Computed values

| formula | space group | method | result |
|---|---|---|---|
| Ba$_2$BiPtO$_6$ | Fm$\bar{3}$m, No. 225 | r²SCAN | density of states at the Fermi level 0.55 per eV per atom |
| BaSrPdIn | R3m | r²SCAN+rVV10 | hyperbolic bandwidth 0.00 eV; mean interband ε″ (800–2500 nm) 27 |
| La$_2$Ga$_2$Al | P4/mbm, No. 127 | r²SCAN | hyperbolic bandwidth 0.00 eV; mean interband ε″ (800–2500 nm) 36 |
| Hf$_2$V$_3$Al | R$\bar{3}$m, No. 166 | r²SCAN | 5d orbital population per Hf atom (occupied states) 3.1; barycentre of the filled part of the Hf 5d band referenced to the Fermi energy -1.54 eV; 3d orbital population per V atom (occupied states) 3.9; barycentre of the filled part of the V 3d band referenced to the Fermi energy -1.33 eV; 3p orbital population per Al atom (occupied states) 2.6; barycentre of the filled part of the Al 3p band referenced to the Fermi energy -2.63 eV |